DFT results

Compound & Symmetry & Case & Functional & Calculated band gap [eV] \\
\hline
MgZnSn2P4O16 & C2/m & - & DFT-PBEsol & 2.8 \\
HfNbNiSi2 & C2/m & (010) surface, 5.7 Å film & hybrid DFT (HSE06) & 0.0 \\
CuNiCo(100) slab & P4/nmm, no. 129 & 6.2 Å film & hybrid DFT (HSE06) & 0.0 \\
Al3ZnBa(100) slab & I-4m2, no. 119 & 11.2 Å film & DFT-PBEsol & 0.0 \\